GaYRb₂Br₆ [P2₁/c] by r²SCAN+rVV10 -> energy offset between the first and second valence bands 0.00 eV
Zn₃Cs₂SiP₄ [C222] by r2SCAN -> energy offset between the first and second valence bands 0.01 eV
Zr₂O₉As₂ [C2/m] by r2SCAN -> energy offset between the first and second valence bands 0.01 eV
Bi2O(SeO4)2 [P-1] by r2SCAN -> energy offset between the first and second valence bands 0.01 eV
InAgGeS₄ [I4̄] by r2SCAN -> energy offset between the first and second valence bands 0.14 eV
Ga4SnO7 [Pmn21] by r2SCAN -> energy offset between the first and second valence bands 0.00 eV
Rb2MgI2Cl2 [I4/mmm] by r²SCAN+rVV10 -> energy offset between the first and second valence bands 0.00 eV
Bi₂Ge₃O₉ [P6₃/m] by r2SCAN -> energy offset between the first and second valence bands 0.17 eV
Sr(N3)F [P21/m] by r2SCAN -> energy offset between the first and second valence bands 0.01 eV
K₂Ni(C₄O₂S₂)₂·2H₂O [P2₁/c] by r²SCAN+rVV10 -> energy offset between the first and second valence bands 0.00 eV
LiScCr2O8 [I-4m2] by r2SCAN -> energy offset between the first and second valence bands 0.16 eV
sodium hexafluoroindate (Na₃InF₆) [R3̄] by r2SCAN -> energy offset between the first and second valence bands 0.00 eV
Nb₂AcK₃O₈ [P3̄m1] by r2SCAN -> energy offset between the first and second valence bands 0.00 eV
C₁₉H₉F₆O₃P [R3̄c] by r²SCAN+rVV10 -> energy offset between the first and second valence bands 0.00 eV
RbHoSnI6 [P312] by r²SCAN+rVV10 -> energy offset between the first and second valence bands 0.66 eV
CeRb₄O₄ [P1̄] by r2SCAN -> energy offset between the first and second valence bands 0.00 eV